With PBEsol, we obtain for Ti incorporated on the Ni sublattice (Ti_Ni) in orthorhombic nickel monosilicide (NiSi) (Pnma) (remark: not checked against measurements) a defect formation energy relative to the lowest-energy Ti site at the Ni-rich limit where a native defect becomes spontaneous of 2.00 eV, a defect formation energy relative to the lowest-energy Ti site at the Si-rich limit where a native defect becomes spontaneous of 0.00 eV and a defect formation energy relative to the lowest-energy Ti site, with chemical potentials halfway between their extremes of 0.00 eV.
Calculations on Ti incorporated on the Si sublattice (Ti_Si) in cubic trimolybdenum silicide (Mo₃Si) (Pm3̄n) with RPBE (remark: not checked against measurements) yield a defect formation energy relative to the lowest-energy Ti site at the Mo-rich limit where a native defect becomes spontaneous of 0.00 eV, a defect formation energy relative to the lowest-energy Ti site at the Si-rich limit where a native defect becomes spontaneous of 3.26 eV and a defect formation energy relative to the lowest-energy Ti site, with chemical potentials halfway between their extremes of 1.52 eV.
With r²SCAN, we obtain for Ti on Si's site in CoSi (P213) (remark: not checked against measurements) a defect formation energy relative to the lowest-energy Ti site at the Co-rich limit where a native defect becomes spontaneous of 0.00 eV, a defect formation energy relative to the lowest-energy Ti site at the Si-rich limit where a native defect becomes spontaneous of 0.13 eV and a defect formation energy relative to the lowest-energy Ti site, with chemical potentials halfway between their extremes of 0.00 eV.
With PBEsol, we obtain for Ti incorporated on the Cu sublattice (Ti_Cu) in monoclinic AlCu (C2/m) (Cu sublattice 4i, first neighbor Al, first-neighbor distance 2.49 Å, cell choice β = 125°) (remark: not checked against measurements) a defect formation energy relative to the lowest-energy Ti site at the Cu-rich limit where a native defect becomes spontaneous of 0.37 eV, a defect formation energy relative to the lowest-energy Ti site at the Al-rich limit where a native defect becomes spontaneous of 0.00 eV and a defect formation energy relative to the lowest-energy Ti site, with chemical potentials halfway between their extremes of 0.00 eV.
With PBEsol, we obtain for Ti incorporated on the Al sublattice (Ti_Al) in cubic AlMo₃ (Pm3̄n) (remark: not checked against measurements) a defect formation energy relative to the lowest-energy Ti site at the Mo-rich limit where a native defect becomes spontaneous of 0.00 eV, a defect formation energy relative to the lowest-energy Ti site at the Al-rich limit where a native defect becomes spontaneous of 2.08 eV and a defect formation energy relative to the lowest-energy Ti site, with chemical potentials halfway between their extremes of 0.72 eV.
Calculations on Ti on Al's site in NiAl (Pm-3m) with r²SCAN (remark: not checked against measurements) yield a defect formation energy relative to the lowest-energy Ti site at the Ni-rich limit where a native defect becomes spontaneous of 0.00 eV, a defect formation energy relative to the lowest-energy Ti site at the Al-rich limit where a native defect becomes spontaneous of 0.00 eV and a defect formation energy relative to the lowest-energy Ti site, with chemical potentials halfway between their extremes of 0.00 eV.
Calculations on Ti on Si's site in WSi2 (I4/mmm) with PBEsol (remark: not checked against measurements) yield a defect formation energy relative to the lowest-energy Ti site at the W-rich limit where a native defect becomes spontaneous of 0.00 eV, a defect formation energy relative to the lowest-energy Ti site at the Si-rich limit where a native defect becomes spontaneous of 5.56 eV and a defect formation energy relative to the lowest-energy Ti site, with chemical potentials halfway between their extremes of 1.62 eV.
Calculations on Ti incorporated on the Sc sublattice (Ti_Sc) in cubic scandium trialuminide (Al₃Sc) (Pm3̄m) with r²SCAN (remark: not checked against measurements) yield a defect formation energy relative to the lowest-energy Ti site at the Al-rich limit where a native defect becomes spontaneous of 0.00 eV, a defect formation energy relative to the lowest-energy Ti site at the Sc-rich limit where a native defect becomes spontaneous of 0.65 eV and a defect formation energy relative to the lowest-energy Ti site, with chemical potentials halfway between their extremes of 0.00 eV.
With RPBE, we obtain for Ti incorporated on the Si sublattice (Ti_Si) in cubic ruthenium monosilicide (RuSi) (Pm3̄m) (remark: not checked against measurements) a defect formation energy relative to the lowest-energy Ti site at the Ru-rich limit where a native defect becomes spontaneous of 0.00 eV, a defect formation energy relative to the lowest-energy Ti site at the Si-rich limit where a native defect becomes spontaneous of 0.51 eV and a defect formation energy relative to the lowest-energy Ti site, with chemical potentials halfway between their extremes of 0.00 eV.
With r²SCAN, we obtain for Ti on Ru's site in Ru2Al3 (I4/mmm) (remark: not checked against measurements) a defect formation energy relative to the lowest-energy Ti site at the Ru-rich limit where a native defect becomes spontaneous of 3.64 eV, a defect formation energy relative to the lowest-energy Ti site at the Al-rich limit where a native defect becomes spontaneous of 0.09 eV and a defect formation energy relative to the lowest-energy Ti site, with chemical potentials halfway between their extremes of 1.86 eV.
With RPBE, we obtain for off-center Ti_Co in cubic cobalt disilicide (CoSi₂) (Fm3̄m) (remark: not checked against measurements) a defect formation energy relative to the lowest-energy Ti site at the Co-rich limit where a native defect becomes spontaneous of 2.45 eV, a defect formation energy relative to the lowest-energy Ti site at the Si-rich limit where a native defect becomes spontaneous of 1.54 eV and a defect formation energy relative to the lowest-energy Ti site, with chemical potentials halfway between their extremes of 2.00 eV.
Calculations on Ti incorporated on the Ru sublattice (Ti_Ru) in cubic ruthenium monoaluminide (RuAl) (Pm3̄m) with RPBE (remark: not checked against measurements) yield a defect formation energy relative to the lowest-energy Ti site at the Ru-rich limit where a native defect becomes spontaneous of 2.57 eV, a defect formation energy relative to the lowest-energy Ti site at the Al-rich limit where a native defect becomes spontaneous of 0.49 eV and a defect formation energy relative to the lowest-energy Ti site, with chemical potentials halfway between their extremes of 1.53 eV.
Calculations on Ti incorporated on the Pt sublattice (Ti_Pt) in orthorhombic platinum monosilicide (PtSi) (Pnma) with RPBE (remark: not checked against measurements; the crystal distorts easily, so it may depend on the cell) yield a defect formation energy relative to the lowest-energy Ti site at the Pt-rich limit where a native defect becomes spontaneous of 0.00 eV, a defect formation energy relative to the lowest-energy Ti site at the Si-rich limit where a native defect becomes spontaneous of 0.00 eV and a defect formation energy relative to the lowest-energy Ti site, with chemical potentials halfway between their extremes of 0.00 eV.